Calculated properties

Within rev-vdW-DF2, Ta(NH)F* → TaNF* + H* on the N-terminated ε-TaN(101̄1) surface is found to have a N-H bond length in the transition state (breaking bond) of 1.31 Å, a modulus of the imaginary harmonic frequency of the transition structure on a rigid slab of 1264 1/cm, a q_Bader(ads) at the TS of 0.11 e and a zero-point vibrational energy correction to the forward reaction barrier of -0.14 eV.
Within rev-vdW-DF2, the dissociation of adsorbed Mo(NH₃) into adsorbed Mo(NH₂) and H on Mo/N-terminated β-Mo₂N(001) (remark: the barrier may be too low, as DFT didn't follow the whole path) is found to have a N-H bond length in the transition state (breaking bond) of 1.43 Å, a modulus of the imaginary harmonic frequency of the transition structure on a rigid slab of 1266 1/cm, a q_Bader(ads) at the TS of 0.05 e and a zero-point vibrational energy correction to the forward reaction barrier of -0.19 eV.